Simulation summary

PET-MAD-S 1.6+D3(BJ) (machine-learned potential) gives monoclinic AsPTe3 (P2/m, monoclinic) a VRH shear modulus G of 19.58 GPa, a Hill-averaged Young's modulus of 49.74 GPa, a highest zone-center phonon frequency of the computed cell of 260.6 cm⁻¹ and a Poisson's ratio (Voigt–Reuss–Hill average) of 0.270.
PET-OMAD-S (machine-learned potential) gives monoclinic CoSi (C2/m, monoclinic) a VRH shear modulus G of 51.45 GPa, a Hill-averaged Young's modulus of 141.7 GPa, a Poisson's ratio (Voigt–Reuss–Hill average) of 0.377, a longitudinal wave speed c_L in a polycrystal of 6.555 km/s, a polycrystalline shear wave velocity of 2.911 km/s and a Debye temperature (elastic) of 428.4 K. Measurements on CoSi (P213) find a Debye temperature of 510 K (calorimetric).
PET-OMat-S (machine-learned potential) gives monoclinic WSnS2Te2 (C2, monoclinic) a VRH shear modulus G of 3.45 GPa, a Hill-averaged Young's modulus of 8.69 GPa, a Poisson's ratio (Voigt–Reuss–Hill average) of 0.259, a longitudinal wave speed c_L in a polycrystal of 1.567 km/s, a polycrystalline shear wave velocity of 0.894 km/s and a Debye temperature (elastic) of 86.58 K.
DFT-PBEsol predicts that triclinic Gd5ScTeO12 (P1, triclinic) has a VRH shear modulus G of 65.38 GPa, a Hill-averaged Young's modulus of 170.5 GPa, a highest zone-center phonon frequency of the computed cell of 677.0 cm⁻¹, a maximum site-projected spin moment of 6.840 μB, an enthalpy of mixing ΔH_mix from the R-3 end members Gd6TeO12 and Sc6TeO12 of 11.49 meV per atom and a Poisson's ratio (Voigt–Reuss–Hill average) of 0.304.
MACE-MPA-0 (machine-learned potential) gives Ti2Pt2Ni2InAl (P-4m2) a VRH shear modulus G of 45.66 GPa, a Hill-averaged Young's modulus of 125.3 GPa, a c11 of 229.4 GPa, a c12 of 97.14 GPa, a c13 of 153.1 GPa and a c33 of 210.7 GPa.
DFT-PBEsol gives GaB3As3Bi (P3m1) a VRH shear modulus G of 69.45 GPa, a Hill-averaged Young's modulus of 168.2 GPa, a c11 of 188.2 GPa, a c12 of 55.49 GPa, a c13 of 33.96 GPa and a c33 of 253.3 GPa.
PET-OMAD-S (machine-learned potential) predicts that hexagonal TiPdGe (P6_3/mmc, hexagonal) has a VRH shear modulus G of 60.76 GPa, a Hill-averaged Young's modulus of 161.9 GPa, a c11 of 279.9 GPa, a c12 of 156.4 GPa, a c13 of 97.15 GPa and a c33 of 218.6 GPa.
DFT-PBEsol gives rhombohedral In6AlAs6P (R3m, rhombohedral) a VRH shear modulus G of 28.31 GPa, a Hill-averaged Young's modulus of 73.19 GPa, a c11 of 102.3 GPa, a c12 of 40.31 GPa, a c13 of 33.54 GPa and a c33 of 110.4 GPa.
SevenNet-l3i5 (machine-learned potential) predicts that NbMo5 (Cmmm) has a VRH shear modulus G of 42.32 GPa, a Hill-averaged Young's modulus of 120.2 GPa, a Poisson's ratio (Voigt–Reuss–Hill average) of 0.419, a longitudinal wave speed c_L in a polycrystal of 5.594 km/s, a polycrystalline shear wave velocity of 2.083 km/s and a Debye temperature (elastic) of 277.9 K.
MACE-MPA-0 (machine-learned potential) predicts that cubic TiSiO4 (F-43m, cubic) has a VRH shear modulus G of 26.73 GPa, a Hill-averaged Young's modulus of 73.93 GPa, a c11 of 127.2 GPa, a c12 of 94.15 GPa, a c44 of 36.92 GPa and a Poisson's ratio (Voigt–Reuss–Hill average) of 0.383.
PET-OMat-S (machine-learned potential) predicts that Na8Se3S (Pm-3m) has a VRH shear modulus G of 13.10 GPa, a Hill-averaged Young's modulus of 32.81 GPa, a highest zone-center phonon frequency of the computed cell of 219.4 cm⁻¹, an enthalpy of mixing ΔH_mix from the Fm-3m end members Na2Se and Na2S of 3.000 meV per atom, a Poisson's ratio (Voigt–Reuss–Hill average) of 0.252 and a longitudinal wave speed c_L in a polycrystal of 4.044 km/s.
PET-OMat-S (machine-learned potential) gives cubic HfMnIrRh (F-43m, cubic) a VRH shear modulus G of 55.94 GPa, a Hill-averaged Young's modulus of 151.9 GPa, a c11 of 212.3 GPa, a c12 of 161.7 GPa, a c44 of 94.39 GPa and a Poisson's ratio (Voigt–Reuss–Hill average) of 0.358.
EAM (force field) gives tetragonal ordered W1.5Mo1.5Al (P-4m2, tetragonal) (remark: doubtful: it relaxed to a cell whose proportions differ from the given one's by over 8%) a VRH shear modulus G of 89.40 GPa, a Hill-averaged Young's modulus of 236.1 GPa, a c11 of 347.7 GPa, a c12 of 144.9 GPa, a c13 of 159.3 GPa and a c33 of 347.9 GPa.
DFT-PBEsol gives orthorhombic B2NP (Pmn2_1, orthorhombic) a VRH shear modulus G of 205.1 GPa, a Hill-averaged Young's modulus of 473.6 GPa, a Poisson's ratio (Voigt–Reuss–Hill average) of 0.154, a theoretical Vickers hardness (H_v, empirical model) of 30.97 GPa and a longitudinal wave speed c_L in a polycrystal of 12.46 km/s.
DFT-PBEsol predicts that orthorhombic ZrSi2C3 (Imm2, orthorhombic) has a VRH shear modulus G of 58.26 GPa, a Hill-averaged Young's modulus of 158.3 GPa, a Poisson's ratio (Voigt–Reuss–Hill average) of 0.358, a longitudinal wave speed c_L in a polycrystal of 7.920 km/s and a polycrystalline shear wave velocity of 3.719 km/s.
PET-MAD-S 1.6 (machine-learned potential) gives rhombohedral Cs2K2BeAs2 (R-3m, rhombohedral) a VRH shear modulus G of 5.31 GPa, a Hill-averaged Young's modulus of 14.32 GPa, a c11 of 27.78 GPa, a c12 of 10.72 GPa, a c13 of 8.66 GPa and a c33 of 30.95 GPa.
SevenNet-l3i5 (machine-learned potential) predicts that monoclinic Rh3CoGa2 (P2/m, monoclinic) has a VRH shear modulus G of 38.61 GPa, a Hill-averaged Young's modulus of 108.9 GPa, a Poisson's ratio (Voigt–Reuss–Hill average) of 0.411, a longitudinal wave speed c_L in a polycrystal of 4.978 km/s, a polycrystalline shear wave velocity of 1.936 km/s and a Debye temperature (elastic) of 273.6 K.
MACE-MPA-0 (machine-learned potential) predicts that MgRh2B2 (I4/mmm) has a VRH shear modulus G of 78.28 GPa, a Hill-averaged Young's modulus of 200.6 GPa, a c11 of 253.3 GPa, a c12 of 145.7 GPa, a c13 of 108.4 GPa and a c33 of 180.2 GPa.
PET-OMat-S+D3(BJ) (machine-learned potential) gives tetragonal ordered Ti2Ni2InSb0.5P0.5 (I-4, tetragonal) a VRH shear modulus G of 73.02 GPa, a Hill-averaged Young's modulus of 185.8 GPa, a c11 of 236.9 GPa, a c12 of 82.74 GPa, a c13 of 87.11 GPa and a c33 of 238.4 GPa.
PET-MAD-S 1.6 (machine-learned potential) gives orthorhombic NbWO5 (Amm2, orthorhombic) a VRH shear modulus G of 66.86 GPa, a Hill-averaged Young's modulus of 179.8 GPa, a Poisson's ratio (Voigt–Reuss–Hill average) of 0.345, a longitudinal wave speed c_L in a polycrystal of 6.698 km/s, a polycrystalline shear wave velocity of 3.261 km/s and a Debye temperature (elastic) of 458.6 K.
DFT-PBEsol predicts that cubic Mg6PbO8 (Fm-3m, cubic) has a VRH shear modulus G of 84.46 GPa, a Hill-averaged Young's modulus of 206.6 GPa, a c11 of 203.9 GPa, a c12 of 84.57 GPa and a c44 of 106.6 GPa.
PET-MAD-S 1.6 (machine-learned potential) predicts that trigonal Mg3Be3Se4Te2 (P3m1, trigonal) has a VRH shear modulus G of 24.32 GPa, a Hill-averaged Young's modulus of 62.70 GPa, a c11 of 81.95 GPa, a c12 of 30.34 GPa, a c13 of 27.81 GPa and a c33 of 113.5 GPa.
PET-OMat-S (machine-learned potential) predicts that orthorhombic NiAg5 (Cmmm, orthorhombic) has a VRH shear modulus G of 27.07 GPa, a Hill-averaged Young's modulus of 74.51 GPa, a Poisson's ratio (Voigt–Reuss–Hill average) of 0.376, a longitudinal wave speed c_L in a polycrystal of 3.695 km/s, a polycrystalline shear wave velocity of 1.647 km/s and a Debye temperature (elastic) of 216.9 K.
PET-OMat-S (machine-learned potential) gives rhombohedral Mg2YN (R-3m, rhombohedral) a VRH shear modulus G of 27.61 GPa, a Hill-averaged Young's modulus of 70.43 GPa, a c11 of 128.9 GPa, a c12 of 37.38 GPa, a c13 of 16.51 GPa and a c33 of 86.83 GPa.